Within PBE+D3(BJ), a neutral Ta$_{Mo}$ center (site 1 of 2) in TaWMo$_{2}$S$_{8}$ (space group No. 25) (24 atoms/cell) is found to have a mean outward relaxation of the nearest neighbours around the defect of 0.028 angstrom and a max. displacement of host atoms of 0.030 angstrom.

A neutral V$_{W}$ center in WRuO$_{4}$ (space group No. 113) (24 atoms/cell) was studied in DFT-PBEsol, where its mean outward relaxation of the nearest neighbours around the defect equals 0.208 angstrom and its max. displacement of host atoms equals 0.322 angstrom.

Within DFT-PBEsol, a neutral V$_{Zn}$ center in wurtzite ZnO (36 atoms/cell) is found to have a mean outward relaxation of the nearest neighbours around the defect of 0.198 angstrom and a max. displacement of host atoms of 0.282 angstrom.

Within DFT (r2SCAN), a neutral V$_{Si}$ center in ordered Si$_{0.5}$Ge$_{0.5}$O$_{2}$ (space group No. 30) (24 atoms/cell) is found to have a mean outward relaxation of the nearest neighbours around the defect of 0.105 angstrom and a max. displacement of host atoms of 0.201 angstrom.

A neutral Al-on-As antisite (site 4 of 6) in Al7PAs6 (space group R3m) (56-atom cell) was studied in DFT-PBE, where its mean outward relaxation of the nearest neighbours around the defect equals 0.111 angstrom and its max. displacement of host atoms equals 0.159 angstrom.

A neutral V$_{Ti}$ center in CdI2-type TiTe$_{2}$ (27 atoms/cell) was studied in r²SCAN+D3(BJ), where its mean outward relaxation of the nearest neighbours around the defect equals -0.026 angstrom and its max. displacement of host atoms equals 0.087 angstrom.

Within DFT (r2SCAN), a neutral V$_{Ga}$ center (site 1 of 3) in ordered Ga$_{0.5}$Al$_{0.5}$As (space group No. 156) (36 atoms/cell) is found to have a mean outward relaxation of the nearest neighbours around the defect of -0.199 angstrom and a max. displacement of host atoms of 0.216 angstrom.

A neutral Ga-on-Au antisite in AuGaO2 (space group P63/mmc) (32-atom cell) was studied in DFT-PBE, where its mean outward relaxation of the nearest neighbours around the defect equals 0.042 angstrom and its max. displacement of host atoms equals 0.042 angstrom.

Within DFT (r2SCAN), a neutral V$_{Ti}$ center (site 3 of 3) in Nb$_{3}$Ti$_{5}$Si$_{8}$ (space group No. 65) (32 atoms/cell) is found to have a mean outward relaxation of the nearest neighbours around the defect of -0.086 angstrom and a max. displacement of host atoms of 0.188 angstrom.

Within DFT-PBEsol, a neutral Sn$_{Si}$ center in SnSi$_{2}$ (space group No. 139) (27 atoms/cell) is found to have a mean outward relaxation of the nearest neighbours around the defect of 0.266 angstrom and a max. displacement of host atoms of 0.266 angstrom.

A neutral V$_{N}$ center in half-Heusler LiZnN (48 atoms/cell) was studied in DFT-PBE, where its mean outward relaxation of the nearest neighbours around the defect equals 0.050 angstrom and its max. displacement of host atoms equals 0.115 angstrom.

A neutral V$_{Zn}$ center in ordered Mg$_{0.75}$Zn$_{0.25}$O (space group No. 221) (32 atoms/cell) was studied in DFT-PBE, where its mean outward relaxation of the nearest neighbours around the defect equals 0.136 angstrom and its max. displacement of host atoms equals 0.136 angstrom.

A neutral Cu$_{Te}$ center in pyrite CuTe$_{2}$ (24 atoms/cell) was studied in DFT-PBE, where its mean outward relaxation of the nearest neighbours around the defect equals 0.056 angstrom and its max. displacement of host atoms equals 1.005 angstrom.

A neutral V$_{Mg}$ center in MgCu$_{2}$ (space group No. 227) (24 atoms/cell) was studied in DFT-PBE, where its mean outward relaxation of the nearest neighbours around the defect equals -0.016 angstrom and its max. displacement of host atoms equals 0.214 angstrom.

Within DFT-PBEsol, a neutral In vacancy (site 3 of 3) in In5Ga2P7 (space group Cm) (28-atom cell) is found to have a mean outward relaxation of the nearest neighbours around the defect of -0.473 angstrom and a max. displacement of host atoms of 0.763 angstrom.

A neutral Te-on-Bi antisite (site 2 of 2) in BiScSTe2 (space group R3m) (30-atom cell) was studied in PBE+D3(BJ), where its mean outward relaxation of the nearest neighbours around the defect equals -0.063 angstrom and its max. displacement of host atoms equals 0.088 angstrom.